Calculated properties

cubic perovskite strontium titanium oxide, substitutional carbon on the titanium site
functional: r2SCAN with HSE06 band edges
lowest stable charge state: 0.00 e

cubic aluminium arsenide, substitutional fluorine on the arsenic site
functional: DD-RSH-CAM
remark: a charge may not be stable
lowest stable charge state: -2 e